Calculated properties

ZrGe$_{2}$O$_{6}$ (No. 60) by r2SCAN with independent particles and HSE06's gap, at 589 nm -> Δn at 589 nm (for hν < direct E$_{g}$) 0.050, index of refraction at λ = 589 nm (if hν is below the direct bandgap) 2.06
Ti$_{3}$Mo$_{3}$B$_{4}$ (No. 38) by r2SCAN -> volume per atom 11.3 Å^3/atom
KEuMo$_{2}$O$_{8}$ (No. 2) by r2SCAN (remark: the magnetic order is undecided) -> largest local moment 5.97 Bohr magnetons, volume magnetization μ$_{0M}$ 0.40 T, energy advantage of parallel spin alignment over the best alternative arrangement -2 meV per magnetic atom
SiAs4Se4 (P-3m1) by r2SCAN+D4 -> heat of formation -0.02 eV per atom
Al$_{2}$GeTe (No. 122), temperature: 300, mass of: Al, mass: 69.7 by Boltzmann equation in r2SCAN+rVV10, with Al's mass set to 69.7 -> r2SCAN Boltzmann-transport lattice thermal conductivity κ$_{lat}$ at 300 K, averaged over x, y and z, with the mass of one element artificially changed 13.86 W/(m·K), maximum directional κ$_{L}$ at 300 K from the r2SCAN phonon Boltzmann transport equation with one element's mass modified 14.06 W/(m·K), lattice thermal conductivity along the least conductive direction at 300 K (BTE, r2SCAN, one element's atomic mass modified) 13.45 W/(m·K), ratio of κ$_{ph}$ along the most conductive direction to that along the least conductive at 300 K with one element assigned a different mass (Boltzmann transport, r²SCAN meta-GGA) 1.05, orientationally averaged lattice thermal conductivity κ$_{l}$ at 300 K with monoisotopic elements and mass substitution on one species (Peierls–Boltzmann equation, r2SCAN) 14.23 W/(m·K), average phonon linewidth-to-frequency ratio at 300 K from the r2SCAN Boltzmann transport equation with the mass of one element modified 0.80 %
Ca$_{3}$Al$_{2}$O$_{6}$ (No. 167) by r2SCAN -> bulk modulus 114 GPa
Nb3Ge2 (P4/mbm) by r2SCAN, harmonic -> r2SCAN-calculated lowest optical vibrational frequency at Γ (minus sign for imaginary modes) 78 cm⁻¹, max. phonon frequency at q = 0 (r2SCAN, without NAC) 288 cm⁻¹, lowest cell-doubling phonon frequency (r2SCAN, negative if imaginary) 68 cm⁻¹, r²SCAN minimum phonon frequency (negative if imaginary, otherwise set to 0) 0 cm⁻¹, r²SCAN maximum phonon frequency ω$_{max}$ 295 cm⁻¹, avg. phonon freq. (DFT, r2SCAN) 186 cm⁻¹
LiBC$_{4}$N$_{4}$ (No. 215) by r2SCAN -> bulk modulus 30 GPa